PBEsol predicts that NbZnPt2 (P4/mmm) has an enthalpy of formation of -0.36 eV atom⁻¹.
MACE-MPA-0 (machine-learned potential) predicts that Al2AsB2N3 (Cmm2) has an enthalpy of formation of -0.35 eV atom⁻¹.
r2SCAN gives Ga3GdO6 (R3) an enthalpy of formation of -2.42 eV atom⁻¹.
PET-MAD-S 1.6 (machine-learned potential) gives Au2GaInZn (P3m1) an enthalpy of formation of -0.18 eV atom⁻¹.
LDA predicts that O6PdSr2Te (C2/m) has an enthalpy of formation of -2.17 eV atom⁻¹.
vdW-DF-C09 gives Ni3RuY2 (R-3m) an enthalpy of formation of -0.42 eV atom⁻¹.
r2SCAN+D4 predicts that Ag2Se2Sr (P-3m1) has an enthalpy of formation of -1.02 eV atom⁻¹.
PBEsol predicts that AsSbSnZn (Cc) has an enthalpy of formation of -0.07 eV atom⁻¹.
r2SCAN gives K3Mo2NaO8 (P-3m1) an enthalpy of formation of -2.27 eV atom⁻¹.
PET-OMat-S+D3(BJ) (machine-learned potential) predicts that Ca3Mg2Cu2As4 (P-3m1) has an enthalpy of formation of -0.87 eV atom⁻¹.
MS2 gives Heusler MgPd2Sb an enthalpy of formation of -0.64 eV atom⁻¹.
HSE06 gives N2VW (Pmm2) (remark: doubtful: it includes the strain energy of another functional's geometry) an enthalpy of formation of -0.76 eV atom⁻¹.